At the DFT-PBE level, the NiAl4 (110) surface (I4/m) (t_film = 8.6 Å) shows a DOS near EF (about ±0.2 eV) of 0.450 states/eV per atom.
At the RPBE level, the V_{P}^{0} defect (site 2 of 2) in LaYP2O8 (I-4m2) (36-atom cell, μi = μi(pure element)) (remark: doubtful: it includes the strain energy of another functional's geometry) shows an energy of formation of 15.28 eV.
According to DFT-PBEsol, the V_{Al}^{0} defect in RuAl2 (P4/mmm) (24-site supercell) has a DOS near EF (about ±0.4 eV) of 0.444 states/eV per atom.
At the rev-vdW-DF2 level, the Cu_{i}^{0} defect in hexagonal GeSb4Te7 (36-atom cell, μi = μi(pure element)) (remark: doubtful) shows an energy of formation of 1.06 eV.
According to DFT-PBEsol, the Sb_{Te} defect in a sheet of InTe (1 in every 18 substituted) has an electron affinity of 4.98 eV.
According to DFT-PBEsol, LaYSi (I4/mmm) has a lattice parameter a of 4.446 Å and a lattice constant c of 16.26 Å.
According to revTPSS, the NaTaN2 (11-20) surface (R-3m) (t_film = 9.3 Å) has an electron affinity of 2.15 eV.
At the DFT-r2SCAN level, the (11-20) surface of CaAl2Si2 (P-3m1) (6.2 Å film) (remark: doubtful: it includes the strain energy of another functional's geometry) shows a γ_surf of 1.04 J m⁻².
At the DFT-PBEsol level, the O_{i}^{0} defect in KMnAs (P4/nmm) (24-site supercell) (remark: doubtful) shows a DOS near EF (about ±0.4 eV) of 0.341 states/eV per atom and a spin polarisation of the electronic states near the Fermi level of 5.32 %.
At the DFT-PBEsol level, the Hf_{Ge}^{0} defect in HfTiGeSi3 (C2) (36-atom cell, μi = μi(pure element)) shows an energy of formation of 1.26 eV.
At the DFT (LDA) level, Rb2O6IBr (R3m) shows a calculated maximum bandgap in the neighbourhood of the Fermi energy of 3.004 eV and a calculated highest occupied to lowest unoccupied eigenvalue gap of 3.004 eV.
According to DFT (LDA), Te substituting for I in InVP2I2 (P-6m2) (1 in 8) has a DOS near EF (about ±0.4 eV) of 0.572 states/eV per atom.
At the DFT-PBE level, fluorite-type CoSi2 (Fm-3m) shows a DOS near EF (about ±0.2 eV) of 0.339 states/eV per atom and an average Fermi velocity of 7.532 10⁵ m/s.
At the r²SCAN+D3(BJ) level, a two-dimensional crystal of Ga4TeSe3 (Cm) (1-layer slab) shows a cleavage energy of 0.25 J m⁻².
At the DFT-PBEsol level, the Hf2NbN3 (001) surface (Immm) (t_film = 4.7 Å) shows a γ_surf of 3.02 J m⁻².
According to DFT-PBE, Hf2CN (P4/mmm) (remark: doubtful: it includes the strain energy of another functional's geometry) has a formation energy of -1.55 eV/atom.
At the DFT-PBE level, the GaAlNP (11-20) surface (R3m) (t_film = 10.3 Å) (remark: doubtful: it includes the strain energy of another functional's geometry) shows a γ_surf of 0.08 J m⁻².
At the LAK level, the Cd_{Ga} defect in Li2AuGa (F-43m) (1 in every 8 substituted) shows a DOS near EF (about ±0.4 eV) of 0.278 states/eV per atom.
At the DFT-PBEsol level, the As_{Ge} defect (site 2 of 3) in GeSi3 (R3) (1 in every 6 substituted) shows a lattice parameter a of 6.725 Å, a lattice constant c of 19.07 Å, a mean dopant-site bond length (CN = 4) of 2.449 Å and a change in average atomic volume of 0.099 %.
According to DFT-r2SCAN, the Al_{Ge} defect in LaCu2Ge2 (I4/mmm) (x_Al = 25%) has a lattice parameter a of 4.243 Å, a lattice constant c of 10.12 Å, a mean dopant-site bond length (CN = 5) of 2.478 Å and a change in average atomic volume of 0.831 %.
According to DFT (LDA), GeSiCSn (R3m) has a DOS near EF (about ±0.4 eV) of 0.054 states/eV per atom.
According to SevenNet-l3i5 (machine-learned potential), In2Ga2AlP5 (R3m) has an atomic volume of 22.9 Å3/atom.
According to PBE+D3(BJ), a two-dimensional crystal of W2SSe3 (P21/m) (1-layer slab) (remark: doubtful) has an ionisation energy of 5.03 eV.
According to DFT-PBE, the (100) surface of BaCuCoAs2 (I-4m2) (6.2 Å film) has a work function φ of 3.06 eV.